At the r2SCAN level, ordered Ba₀.₅Sr₀.₅Zr₀.₅Ti₀.₅O₃ (F-43m) (remark: doubtful: the cell and its end members may not have kept one structure) shows an energy of mixing from Ba2ZrTiO6 and Sr2ZrTiO6 in the Fm-3m structure of 4.903 meV/atom.